vdW-DF-cx predicts that SbPO₄ (P2₁/m) has a net spin moment of 0.00 μB per atom. DFT (r2SCAN) predicts that In₂Cd₂O₅ (Ima2) has a net spin moment of 0.00 μB per atom. r2SCAN+rVV10 predicts that SnGaIn₃Sb₂Te (Cm) has a net spin moment of 0.00 μB per atom. DFT (r2SCAN) predicts that SrAu2Ge2 (I4/mmm) has a net spin moment of 0.00 μB per atom. hybrid DFT (HSE06) gives CuCsTe₃ (C2/c) a net spin moment of 0.00 μB per atom. hybrid DFT (HSE06) predicts that Zr₃Sb₄O₁₂ (Ccc2) has a net spin moment of 0.00 μB per atom. r2SCAN+rVV10 gives 2H β-GaSe a net spin moment of 0.00 μB per atom. r2SCAN+D4 gives GeXe₁₅N₁₆H₁₆O₄₈F₃₂ (Cm) a net spin moment of 0.00 μB per atom. r2SCANh gives Ta₁₁Ca₈PO₃₈ (P2) a net spin moment of 0.00 μB per atom. DFT (r2SCAN) gives SnBaNa (Imm2) a net spin moment of 0.00 μB per atom. r2SCAN+rVV10 predicts that Sn₂Sc₆O (P3̄m1) (remark: the magnetic order is undecided) has a net spin moment of 0.53 μB per atom. DFT (r2SCAN) predicts that Nb₈La₃O₂₄ (Pmm2) has a net spin moment of 0.00 μB per atom. DFT (r2SCAN) gives IrYGe (Pnma) a net spin moment of 0.00 μB per atom. DFT (r2SCAN) predicts that MoAl₆Sr₄O₁₆ (I4̄m2) has a net spin moment of 0.00 μB per atom. hybrid DFT (HSE06) predicts that HgB₄O₇ (Pmn2₁) has a net spin moment of 0.00 μB per atom. vdW-DF3-opt2 gives Ga₂HgTe₂ (R3̄m) a net spin moment of 0.00 μB per atom. DFT (r2SCAN) predicts that K2BaBi3O9 (P-3m1) has a net spin moment of 0.00 μB per atom. DFT (PBEsol) gives Hf2TiN (Immm) a net spin moment of 0.00 μB per atom. DFT (r2SCAN) gives Re₁₁Ta₄Ti (Pm3̄m) a net spin moment of 0.00 μB per atom. DFT (r2SCAN) predicts that orthorhombic AlSmO₃ (remark: 4f moments left out) has a net spin moment of 0.00 μB per atom. r2SCAN+rVV10 predicts that CsClF₂ (R3̄m) has a net spin moment of 0.00 μB per atom. r2SCAN+rVV10 gives La4Ir2Br (R-3m) a net spin moment of 0.00 μB per atom. r2SCAN+rVV10 predicts that ScTe₄ (P4/mcc) has a net spin moment of 0.00 μB per atom. hybrid DFT (HSE06) predicts that ScSbO₄ (Cmmm) has a net spin moment of 0.00 μB per atom. r2SCAN+U gives Cr₇Ca₈SbF₄₀ (P1̄) (remark: the magnetic order is undecided) a net spin moment of 0.05 μB per atom. DFT (r2SCAN) predicts that Ni₄HfAs₂ (P4₂/mnm) has a net spin moment of 0.00 μB per atom. DFT (r2SCAN) gives SmNaCs₂F₆ (Fm3̄m) (remark: 4f moments left out) a net spin moment of 0.00 μB per atom. DFT (r2SCAN) gives CuGaCr4S8 (F-43m) a net spin moment of 0.00 μB per atom. DFT (r2SCAN) predicts that SmBi2O4Br (P4/mmm) (remark: 4f moments left out) has a net spin moment of 0.00 μB per atom. r2SCAN+rVV10 predicts that La₅Si₂Bi₂ (Cmce) has a net spin moment of 0.25 μB per atom. r2SCAN+rVV10 gives Al₂InP₃ (Cc) a net spin moment of 0.00 μB per atom. DFT (r2SCAN) gives VLaGe₃ (P6₃/mmc) a net spin moment of 0.00 μB per atom.